Computed values

compound  space group  case  theory  result
Ag2GeSTe2 (010) surface  #36  film thickness 3.6 Å  DFT (PBEsol)  E_vac − E_CBM 3.91 eV
BaCu2Si (10-10) surface  #194  film thickness 10.7 Å  optB88-vdW  work function φ 3.12 eV
Sc5AsTe5  C2/m  neutral Te vacancy (site 3 of 3), 33-atom cell, from the pure elements  DFT (PBEsol)  formation enthalpy 3.40 eV
PtNiCu6 (010) surface  #12  film thickness 3.6 Å  DFT (PBEsol)  work function φ 4.98 eV
RhFeNi2O6  R3  neutral Fe-on-Rh antisite, 40-atom cell  DFT (r2SCAN)  mean radial shift ⟨Δr⟩ of the defect's first neighbours (negative if inward) 0.012 Å; maximum host-atom displacement Δr_max 0.069 Å
Zr2PdH2 (100) surface  #139  film thickness 4.7 Å  DFT (r2SCAN)  work function φ 3.97 eV
BaCuPS4 (100) surface  #82  film thickness 6.8 Å  hybrid DFT (HSE06)  E_vac − E_CBM 2.37 eV
Al2SiSe (110) surface  #122  film thickness 8.0 Å  HSE03  ionization potential (IP) 5.38 eV